At the DFT (PBEsol) level, HfNb3CN3 (Amm2) shows a mean atomic volume of 10.9 Å³/atom.

At the DFT (PBEsol) level, CaNiCuSi (P-6m2) shows a room-temperature resistivity of 10.9 μΩ-cm.

At the DFT (PBEsol) level, FeCo3Al2 (P4/mmm) shows a mean atomic volume of 11.2 Å³/atom.

According to TPSS, Fe4AlGaB4 (C2/m) (remark: doubtful: it includes the strain energy of another functional's geometry) has a formation energy from the elements of -0.36 eV atom⁻¹.